First-principles data

Compound & Symmetry & Functional & Result \\
\hline
Ni$_{4}$Se$_{3}$O & No. 121 & AM05 & density of states within about 0.4 eV of the Fermi energy 0.888 states/eV per atom \\
CaZnCdGaAl & C2 & DFT (r2SCAN) & density of states within about 0.4 eV of the Fermi energy 0.309 states/eV per atom; max. Γ phonon freq. (computed cell) 276.5 cm-1; CaZn$_{2}$GaAl–CaCd$_{2}$GaAl mixing energy (Imm2 endmembers as reference) 17.11 meV per atom \\